Simulation summary

PET-OMat-S (machine-learned potential) predicts that NbW6CN6 in P3m1 has an enthalpy of formation of -0.37 eV per atom. PBEsol predicts that La3Cu in Pnma has an enthalpy of formation of -0.04 eV per atom. MS0 gives La2SeSTe4 in No. 38 (remark: doubtful: it includes the strain energy of another functional's geometry) an enthalpy of formation of -1.39 eV per atom. PBEsol predicts that intermetallic Fe3Co2Pd in No. 123 has an enthalpy of formation of -0.01 eV per atom. SevenNet-0 (machine-learned potential) gives magnesium iridium germanide (MgIrGe) in No. 189 an enthalpy of formation of -0.48 eV per atom. rVV10 predicts that tin zinc oxide (Sn3ZnO4) in No. 6 has an enthalpy of formation of -1.33 eV per atom. r2SCAN+rVV10 gives FeCo3Pd2 in P-3m1 (remark: doubtful: it includes the strain energy of another functional's geometry) an enthalpy of formation of 0.06 eV per atom. PET-OMat-S (machine-learned potential) predicts that magnesium copper tin selenide (MgCu2SnSe4) in No. 31 has an enthalpy of formation of -0.51 eV per atom. HSE06 predicts that Al5PAsSb3 in R3m has an enthalpy of formation of -0.38 eV per atom. MS-PBEl predicts that intermetallic TiPd8 in No. 139 (remark: doubtful: it includes the strain energy of another functional's geometry) has an enthalpy of formation of -0.38 eV per atom. PBEsol predicts that RhPd3Au5 in Imm2 has an enthalpy of formation of 0.00 eV per atom. MACE-MPA-0 (machine-learned potential) predicts that SnNi6TeSe in No. 107 has an enthalpy of formation of -0.21 eV per atom. r2SCAN+rVV10 gives a sheet of Hf3Se2 in I4/mmm (1 layer) (remark: doubtful: it includes the strain energy of another functional's geometry) an enthalpy of formation of -1.01 eV per atom. r2SCAN predicts that cesium potassium rhodium chloride (Cs2KRhCl6) in No. 225 has an enthalpy of formation of -1.76 eV per atom. r2SCAN predicts that PdSnTeSe3 in P21 (remark: doubtful: it includes the strain energy of another functional's geometry) has an enthalpy of formation of -0.20 eV per atom. r2SCAN+rVV10 predicts that In7P6As in No. 160 has an enthalpy of formation of -0.35 eV per atom.